First-principles data

With PBEsol, we obtain for a free-standing 1.19 nm thick (0001) film of Co (P63/mmc) (6 atomic layers, with 9.6 O atoms/nm² adsorbed in an ordered layer on the top face, 300 K, current along [1-100]) (remark: not checked against measurements; for the clean film: a lower magnetic state may have been missed) a ballistic conductance normalised by that of the bare film for the same transport direction of 0.836.